Compound	Symmetry	Theory	Result
tetragonal Cs₂RbCr₂Br₇	I4/mmm, no. 139	r2SCAN+U+rVV10	charge-current spin polarization Pj 100 %
orthorhombic MgZnMnO₄	Imma, no. 74	r2SCAN+U	second-order elastic constant C11 330 GPa; second-order elastic constant C12 81.8 GPa; second-order elastic constant C13 122 GPa; second-order elastic constant C22 261 GPa; second-order elastic constant C23 139 GPa; second-order elastic constant C33 244 GPa
tetragonal TaNbMo₂	P4/mmm, no. 123	r²SCAN	optical dielectric constant (real part, 633 nm) -3.1; imaginary part of the relative permittivity at 633 nm 18
triclinic C₉H₁₀CoO₉	P-1, no. 2	r2SCAN+U+rVV10	conduction-band effective mass 3.30 mₑ
orthorhombic ScTiPd₄	Cmcm, no. 63	r²SCAN	free-carrier plasma energy without interband screening 3.19 eV; minimum principal-axis bare plasma energy ħω_p,min 2.21 eV; position of the lowest plasmon resonance 10.35 eV; solar absorptivity of the opaque material 45 %; visible light transmission (VLT) through a 10 nm film 21 %; hyperbolic bandwidth 0.00 eV
triclinic LaPuN₃	P-1, no. 2	r²SCAN	magnetic moment 0.40 μB per atom
orthorhombic CaYPdCu	Amm2, no. 38	r²SCAN	mean Ca Bader volume 14.6 Å³; mean Y Bader volume 18.2 Å³; mean Pd Bader volume 31.1 Å³; mean Cu Bader volume 26.7 Å³
cubic ZnPt₁₂O₁₆	Fm-3, no. 202	r²SCAN	theoretical band gap including spin-orbit coupling 0.00 eV
orthorhombic Sr₂Pd₄Al₅	Pnma, no. 62	r²SCAN	bulk elastic modulus 86 GPa
tetragonal Y₃ZrPd₁₂	P4/mmm, no. 123	r²SCAN	reflectivity for light of wavelength 450 nm 59 %; reflectivity for light of wavelength 550 nm 55 %; reflectivity for light of wavelength 633 nm 52 %; reflectivity for light of wavelength 650 nm 52 %
rhombohedral Ba₂Ta₃WO₁₂	R-3m, no. 166	r2SCAN+U shifted to the HSE06 gap	refractive index n (λ → ∞) 2.14; high-frequency dielectric constant 4.60; index of refraction n for 589 nm light 2.28; static electronic birefringence 0.021; Δn at 589 nm 0.066; lowest photon energy with direct absorption coefficient α_dir ≥ 1 μm⁻¹ 2.14 eV
PdPtCu	I4mm	r²SCAN	unscreened plasma frequency 6.18 eV; square root of the mean-square Fermi velocity 4.11 ×10⁵ m/s; interconnect figure of merit ρλ 6.93 ×10⁻¹⁶ Ω m²; min. plasma freq. 5.15 eV; largest principal plasma frequency 6.63 eV; ρλ product along the best axis 6.06 ×10⁻¹⁶ Ω m²